compound	system	functional	remark	ΔE_diss(0 K) [eV]
gas-phase dissociation EtSH → CH3CH2S + H	parent molecule: ethanethiol	r²SCAN-D4//ωB97X-D3(BJ)	not checked against measurements	3.56
the gas-phase dissociation TiF2Cl → TiFCl + F	-	r²SCAN-D4//ωB97X-D3(BJ)	not checked against measurements	6.39
gas-phase dissociation BMe2(NMe3) → BMe2 + NMe3	-	CCSD(T)//ωB97X-D3(BJ)	not checked against measurements	1.13
gas-phase dissociation Te(vinyl)Cl → Te(vinyl) + Cl	-	PBE0-D3(BJ)//ωB97X-D3(BJ)	not checked against measurements	2.62
reaction HfHF(g) → HfH(g) + F(g)	-	PBE0-D3(BJ)//ωB97X-D3(BJ)	not checked against measurements	6.75
gas-phase dissociation TMDSO → (CH3)2SiHOSiH(CH2)CH3 + H	parent molecule: 1,1,3,3-tetramethyldisiloxane	r²SCAN-D4//ωB97X-D3(BJ)	not checked against measurements	4.11
CoCl2 + H2O dissociation channel of the isolated CoCl2(OH2) molecule	-	PBE0-D3(BJ)//ωB97X-D3(BJ)	not checked against measurements	0.69
the gas-phase dissociation C5F10O → i-C3F7 + CF3CO	parent molecule: perfluoro(3-methyl-2-butanone)	r²SCAN-D4//ωB97X-D3(BJ)	not checked against measurements	3.03
reaction HfF3(g) → HfF2(g) + F(g)	-	B2GP-PLYP-D3(BJ)//ωB97X-D3(BJ)	not checked against measurements; the spin-orbit correction may lower a closed shell slightly too much	6.69
gas-phase dissociation SiF2(OSiMe3) → SiF2 + OSiMe3	-	r²SCAN-D4//ωB97X-D3(BJ)	not checked against measurements	3.85
reaction TeO(OH)(g) → Te(OH)(g) + O(g)	-	r²SCAN-D4//ωB97X-D3(BJ)	not checked against measurements	4.03
gas-phase dissociation BMeBr → BBr + CH3	-	CCSD(T)//ωB97X-D3(BJ)	not checked against measurements	2.70
gas-phase dissociation TiCpMe → TiCp + CH3	-	B2GP-PLYP-D3(BJ)//ωB97X-D3(BJ)	not checked against measurements; a ground state's spin is unsure	2.95
MnBr + CO dissociation channel of the isolated MnBr(CO) molecule	-	B2GP-PLYP-D3(BJ)//ωB97X-D3(BJ)	not checked against measurements; spin-contaminated	0.29
the gas-phase dissociation BI → B + I	-	ωB97M-V//ωB97X-D3(BJ)	not checked against measurements	3.35
gas-phase dissociation CH2C≡CH → CHCCH + H	parent molecule: propargyl radical	CCSD(T)//ωB97X-D3(BJ)	not checked against measurements	4.15
gas-phase dissociation TaCl5(NHMe2) → TaCl4(NHMe2) + Cl	-	ωB97M-V//ωB97X-D3(BJ)	not checked against measurements	3.56
reaction MgF(OH)(g) → Mg(OH)(g) + F(g)	-	PBE0-D3(BJ)//ωB97X-D3(BJ)	not checked against measurements	5.78
reaction SeHF(g) → SeF(g) + H(g)	-	ωB97M-V//ωB97X-D3(BJ)	not checked against measurements	3.02
gas-phase dissociation ZnEt2(AsH3) → ZnEt(AsH3) + C2H5	-	B2GP-PLYP-D3(BJ)//ωB97X-D3(BJ)	not checked against measurements	2.79
gas-phase dissociation GaMe2(NMe3) → GaMe2 + NMe3	-	r²SCAN-D4//ωB97X-D3(BJ)	not checked against measurements	0.78
the gas-phase dissociation Pt(O2CH) → Pt + O2CH	-	ωB97M-V//ωB97X-D3(BJ)	not checked against measurements; a ground state's spin is unsure	3.12
the gas-phase dissociation InCl3(PH3) → InCl2(PH3) + Cl	-	ωB97M-V//ωB97X-D3(BJ)	not checked against measurements	3.93
reaction TaFCl(g) → TaF(g) + Cl(g)	-	r²SCAN-D4//ωB97X-D3(BJ)	not checked against measurements; a ground state's spin is unsure	5.40
the gas-phase dissociation BF3(PMe3) → BF3 + PMe3	-	PBE0-D3(BJ)//ωB97X-D3(BJ)	not checked against measurements	0.78
reaction SnCl3(OAc)(g) → SnCl2(OAc)(g) + Cl(g)	-	r²SCAN-D4//ωB97X-D3(BJ)	not checked against measurements	3.44
gas-phase dissociation MeNHNH2 → CH3NNH2 + H	parent molecule: methylhydrazine	r²SCAN-D4//ωB97X-D3(BJ)	not checked against measurements	3.06
gas-phase dissociation Te(NMe2)(OH) → Te(NMe2) + OH	-	PBE0-D3(BJ)//ωB97X-D3(BJ)	not checked against measurements	2.61
reaction ZrF4(OH2)(g) → ZrF3(OH2)(g) + F(g)	-	ωB97M-V//ωB97X-D3(BJ)	not checked against measurements	6.73
the gas-phase dissociation AlCpCl2 → AlCpCl + Cl	-	CCSD(T)//ωB97X-D3(BJ)	not checked against measurements	4.84
gas-phase dissociation BMe2(NH3) → BMe2 + NH3	-	ωB97M-V//ωB97X-D3(BJ)	not checked against measurements	0.78
gas-phase dissociation RuCpMe(CO)2 → RuMe(CO)2 + Cp	-	B2GP-PLYP-D3(BJ)//ωB97X-D3(BJ)	not checked against measurements	4.62